formula	case	functional	remark	oxygen 1s ionisation energy referred to the adsorbate-free surface's vacuum level after calibration against a single measured line [eV]	O 1s binding energy shift relative to the substrate peak [eV]
amorphous SiO2 with 4.1 OH per nm²	O atom (in a molecule with no bond to the surface; bonded to C; one of 2 alike) of intact adsorbed CoCp(CO)2, coverage 0.69 per nm²	PBEsol ΔSCF on r2SCAN+rVV10 geometries	its lab check passed, but had no case like this; one small patch, and a learned potential made the glass; the surface is metastable, as it has a lower form	538.76	0.60